Calculations on AsGa2Sb(001) surface (space group P21) (film thickness 10.9 Å) with HISS+SOC (remark: doubtful: it includes the strain energy of another functional's geometry) yield a surface formation energy of 0.37 J/m2. Calculations on the (010) surface of Ba2In2Bi2P (space group C2/m) (6.5 Å film) with GGA-PBEsol yield a N(E) within ~0.2 eV of E_F of 0.275 states/eV per atom. Calculations on Mo3Ru5 (space group P-6m2) with GGA-PBEsol yield a N(E) within ~0.2 eV of E_F of 0.906 states/eV per atom, a Voigt–Reuss–Hill shear modulus of 147.4 GPa, a Hill-averaged Young's modulus of 382.2 GPa, a c11 of 505.0 GPa, a c12 of 233.8 GPa and a c13 of 188.4 GPa. Calculations on the (101) surface of MnFeAl4 (space group P4/mmm) (11.3 Å film) with GGA-PBEsol (remark: doubtful) yield an average nearest-neighbor distance of 2.487 Å, a film thickness (nucleus to nucleus) of 10.39 Å and a closest atom–atom distance of 2.427 Å. With GGA-PBEsol, we obtain for NTiZr (space group C2/m) a volume of 14.0 A^3/atom. With r²SCAN+SOC, we obtain for a Cd dopant on a Ti site in NiAs-type SeTi (space group P63/mmc) (1 out of 18) a N(E) within ~0.4 eV of E_F of 0.743 states/eV per atom. With HISS, we obtain for IrNi3(110) surface (space group P4/mmm) (film thickness 9.2 Å) (remark: doubtful: the cells may be in different spin or electronic states, so their differences needn't come from the stated change) a N(E) within ~0.2 eV of E_F of 0.272 states/eV per atom, a spin polarization ratio near the Fermi energy of -5.75 % and a maximum local spin moment of 1.414 Bohr magnetons. Calculations on neutral antisite vanadium on the Ta sublattice (site 1 of 3) in N6NbTa4V (space group P-6) (36-atom host supercell, chemical potentials taken from the elemental phases) with r²SCAN+SOC (remark: doubtful: it includes the strain energy of another functional's geometry) yield an E_f of 0.35 eV. With PET-OMat-S (machine-learned potential), we obtain for a P dopant on a Te site (site 1 of 4) in GaIn7Se4Te4 (space group Pm) (1 out of 8) (remark: doubtful: it includes the strain energy of another functional's geometry) an energy of substitution of 1.06 eV. Calculations on a Pb dopant on a Sb site in RuSb3Zr5 (space group P63/mcm) (1 out of 12) with PET-MAD-S 1.6 (machine-learned potential) yield an energy of substitution of 0.80 eV. With HSE, we obtain for Cr(311) surface (space group Im-3m) (film thickness 11.5 Å) a work function Φ of 4.05 eV. Measurements on Cr (Im-3m) find a work function of 4.6 eV (clean surface). With r²SCAN+SOC, we obtain for an Ag dopant on a Na site in Au3LiNa2 (space group P63/mmc) (1 out of 12) (remark: doubtful: it includes the strain energy of another functional's geometry) an energy of substitution of 0.65 eV. Calculations on AlPd2Pt(101) surface (space group I4/mcm) (film thickness 11.1 Å) with PET-OMAD-S (machine-learned potential) yield a surface formation energy of 1.59 J/m2. With r²SCAN+rVV10, we obtain for IrMgNiSc (space group F-43m) a N(E) within ~0.2 eV of E_F of 0.351 states/eV per atom and an average Fermi velocity of 4.305 10⁵ m/s. With GGA-PBEsol, we obtain for CuS7SiY3 (space group P63) a heat of formation of -1.62 eV/atom. With GGA-PBEsol, we obtain for CN3Nb3Zr(11-20) surface (space group P3m1) (film thickness 4.6 Å) a N(E) within ~0.2 eV of E_F of 0.682 states/eV per atom. Calculations on GeSiTi4 (space group P4/mcc) with MACE-MPA-0 (machine-learned potential) yield a c44 of 88.64 GPa, a Poisson's ratio from the Hill-averaged bulk and shear moduli of 0.275, a v_L (polycrystal) of 7.070 km/s, a polycrystalline transverse sound velocity of 3.940 km/s and a θ_D from the mean sound velocity of 520.7 K. Calculations on Al2Ga3N3Sb2 (space group Cm) with GGA-PBEsol (remark: doubtful: a reported test of magnetic order or of stability may not show what is said of it) yield a heat of formation of -0.33 eV/atom. Calculations on Hf substituting for Zn (site 2 of 8) in ZnS (space group P3m1) (1 in 24) with r²SCANh yield a calculated width of the largest electronic gap close to E_F of 2.593 eV, a calculated electronic gap between occupied and empty levels of 0.267 eV, a total spin magnetic moment of the cell of 2 Bohr magnetons and a maximum local spin moment of 0.902 Bohr magnetons. Experimentally, undoped ZnS (zincblende, F-43m) has a band gap of 3.66 eV (300 K). With r²SCAN+rVV10, we obtain for the (11-20) surface of Zr2O (space group P-3m1) (8.2 Å film) a N(E) within ~0.2 eV of E_F of 0.559 states/eV per atom. Calculations on B2Ga2InSb5(11-20) surface (space group R3m) (film thickness 4.1 Å) with GGA-PBEsol yield a surface formation energy of 0.37 J/m2. Calculations on a (0001)-oriented film of Co2Se3 (approx. thickness 10 Å, Mn instead of the outermost Co) with GGA-PBEsol yield a spin polarization ratio near the Fermi energy of 3.38 %. Calculations on Ca10InLi (space group P-1) with vdW-DF-cx (remark: doubtful: it includes the strain energy of another functional's geometry) yield a mixing energy relative to Ca5In and Ca5Li in the C2/m structure of 3.464 meV/atom. With r²SCAN-L, we obtain for Ag4Al4Cd3InSc4 (space group Immm) (remark: doubtful: it includes the strain energy of another functional's geometry) a mixing energy relative to AgScInAl and AgScCdAl in the Pmmm structure of 3.379 meV/atom. Calculations on As3Ga5Sb2(100) surface (space group I-4m2) (film thickness 8.3 Å) with HSE yield an average nearest-neighbor distance of 2.491 Å, a film thickness (nucleus to nucleus) of 7.346 Å and a closest atom–atom distance of 2.426 Å. With PET-OMat-S (machine-learned potential), we obtain for a Cu dopant on an Ag site (site 1 of 2) in Ag3Pt (space group I4/mmm) (1 out of 24) an energy of substitution of 0.16 eV. Calculations on a neutral Al-site vacancy in AlAu2GaY (space group P4/nmm) (30-atom supercell) with LDA yield a N(E) within ~0.4 eV of E_F of 0.513 states/eV per atom. Calculations on Na2PtS2(010) surface (space group Immm) (film thickness 16.5 Å) with r²SCAN yield a conduction band minimum below the vacuum level of 4.70 eV. With HSE, we obtain for BTiZr (space group Cm) a v_L (polycrystal) of 6.937 km/s, a polycrystalline transverse sound velocity of 4.051 km/s and a θ_D from the mean sound velocity of 542.8 K. Calculations on BaCa2Mg2Sn2 (space group R-3m) with MACE-MPA-0 (machine-learned potential) yield a Voigt–Reuss–Hill shear modulus of 17.01 GPa, a Hill-averaged Young's modulus of 41.99 GPa, a c11 of 54.11 GPa, a c12 of 17.73 GPa, a c13 of 12.54 GPa and a c33 of 44.98 GPa. With HSE, we obtain for Ge3LaOs(100) surface (space group I4mm) (film thickness 17.7 Å) a N(E) within ~0.2 eV of E_F of 0.315 states/eV per atom. With r²SCAN+rVV10, we obtain for a Cl dopant on a S site (site 4 of 5) in Mo2Re2S5Te3 (space group Pm) (1 out of 10) a N(E) within ~0.4 eV of E_F of 0.346 states/eV per atom.